Calculations on the (100) surface of TiMnSi2 (No. 31) (7.5 Å film) with DFT-PBEsol yield a net spin moment of 0.2 μB per atom.
Calculations on the (110) surface of Mn2ZnAl (No. 123) (3.8 Å film) with revPBE yield a net spin moment of 1.7 μB per atom.
Calculations on the (100) surface of FeNi2 (I4/mmm) (3.8 Å film) with DFT-r2SCAN yield a net spin moment of 1.6 μB per atom.
With DFT (LDA), we obtain for a sheet of CeLaTeI2 (R3m) (1 layer) a net spin moment of 0.2 μB per atom.